First-principles data

With r2SCAN on r2SCAN+rVV10 geometries, we obtain for an Al atom (bonded to 2 C and Cl, and to N of the surface) of intact adsorbed AlMe2Cl on dimerized Si(100) (2×1) fully covered by NH2/H pairs, one per dimer, with the NH2 groups in line along one side of the row (areal coverage of 0.85 per square nanometer) a Bader effective charge of aluminum in the ground state of 2.33 e, a net Bader charge of the core-ionized aluminum atom, core-hole charge included of 2.44 e and a core-hole-induced increase in the adsorbate's Bader electron count (overestimates CT) of 0.19.
Calculations on a surface Al atom (bonded to 6 Ni and 2 Al, and to N of the adsorbate; 0.2 Å above the adsorbate-free surface's top heavy atom) beside intact adsorbed HNEtMe on bare NiAl(110) (coverage 1.08 per nm²) with r2SCAN on r2SCAN+rVV10 geometries yield a Bader effective charge of aluminum in the ground state of 1.74 e and a net Bader charge of the core-ionized aluminum atom, core-hole charge included of 0.33 e.
Calculations on a substitutional C impurity at the O site (CO) in alpha-Al2O3 (space group R-3c) (in the q = -2 charge state) with DFT (r2SCAN) yield an atoms-in-molecules (AIM) charge of one aluminum atom 3.9 Å from the defect's center of 2.51 e.
With r2SCAN on r2SCAN+rVV10 geometries, we obtain for an Al atom (bonded to H and 2 C, and to O of the surface) of intact adsorbed AlHMe2 on OH-terminated amorphous SiO2 (4.1 OH nm⁻²) (areal coverage of 0.69 per square nanometer) (remark: one small patch, and a learned potential made the glass; the surface is metastable, as it has a lower form; at best metastable, as a reacted form is lower) a Bader effective charge of aluminum in the ground state of 2.29 e, a net Bader charge of the core-ionized aluminum atom, core-hole charge included of 2.36 e and a core-hole-induced increase in the adsorbate's Bader electron count (overestimates CT) of 0.15.
With r2SCAN on r2SCAN+rVV10 geometries, we obtain for a surface Al atom (bonded to 3 N and 2 F; 1.7 Å below the adsorbate-free surface's top heavy atom) beside reacted SiCl4 (split into Cl3Si (on F) and Cl (on Al)) on AlN(0001), with three F for every four top Al atoms (coverage 1.00 per nm²) (remark: the slab has an unscreened polarization field; other products may be lower) a Bader effective charge of aluminum in the ground state of 2.45 e and a net Bader charge of the core-ionized aluminum atom, core-hole charge included of 2.73 e.
Calculations on a surface Al atom (bonded to 6 Ru and 4 Al, and to Al of the adsorbate; 0.1 Å below the adsorbate-free surface's top heavy atom) beside intact adsorbed AlCl3 on bare RuAl(110) (coverage 1.00 per nm²) with r2SCAN on r2SCAN+rVV10 geometries (remark: at best metastable, as a reacted form is lower) yield a Bader effective charge of aluminum in the ground state of 1.84 e and a net Bader charge of the core-ionized aluminum atom, core-hole charge included of 0.22 e.
Calculations on a surface Al atom (bonded to 9 Al, and to Ga of the adsorbate; 0.1 Å above the adsorbate-free surface's top heavy atom; one of 2 alike) beside reacted GaMe3 (split into C2H6Ga (on Al) and CH3 (on Al)) on clean Al(111) (areal coverage of 0.91 per square nanometer) with r2SCAN on r2SCAN+rVV10 geometries (remark: other products may be lower) yield a Bader effective charge of aluminum in the ground state of 0.22 e, a net Bader charge of the core-ionized aluminum atom, core-hole charge included of -1.26 e and a range (max − min) of Al 2p3/2 shifts over like atoms in the initial-state approximation of 0.14 eV.
Calculations on an added Al atom in a-W50Si20N30 (largest interstitial voids as initial sites, relaxed, arithmetic mean over sites) with DFT (r2SCAN) (remark: a learned potential made the glass) yield a Bader charge of Al at the transition state of the easiest hop of 2.03 e, a VB(Al) at the TS of the lowest-Ea hop of 5.5 Å3, a m_Al at the transition state (TS) of the lowest-barrier hop of 0.0 Bohr magnetons and a NN distance of Al (saddle point, lowest-barrier hop) of 2.08 Å.
Calculations on Al on Mo's site in MoC (space group P-6m2) with DFT (r2SCAN) yield an Al Bader charge of 2.34 e, an Al site moment, m(Al) of 0.0 Bohr magnetons, an Ω_rel of -0.4 Å3, a nearest Al–C separation of 2.25 Å and a nearest Al–Mo separation of 2.78 Å.
With DFT (r2SCAN), we obtain for an Al atom (bonded to 4 O at 1.81 to 1.99 Å and 1 N at 1.93 Å; 2.0 Å into the amorphous Al2O3 from the electrode's outer plane) in a stack of TiN(001)/a-Al2O3/TiN(001) stack (remark: one small model of the interface; the stack has a lower, rebuilt form) a Bader atomic charge QB(Al) in the electronic ground state of 2.58 e and an electron accumulation on the atom upon its core ionization, counted over bands within approx. 1 eV of the Fermi level of 0.04.
With DFT (r2SCAN), we obtain for interstitial Al in CoSi2 (space group Fm-3m) an Al Bader charge of 2.38 e, an Al site moment, m(Al) of 0.0 Bohr magnetons, an Ω_rel of 9.0 Å3, a nearest Al–Si separation of 2.47 Å and a nearest Al–Co separation of 2.58 Å.
With r2SCAN+rVV10, we obtain for one aluminum atom on an unsupported hexagonal BN monolayer with a 21.8° tilt boundary of five- and seven-membered rings, with N-N bonds (at its adsorption site for approach from above) a q_Bader(Al) of 0.21 e, a Hirshfeld-partitioned spin magnetization on Al of 0.64 Bohr magnetons, a total magnetic moment of 1 Bohr magnetons and a minimum Al–N separation of 2.45 Å.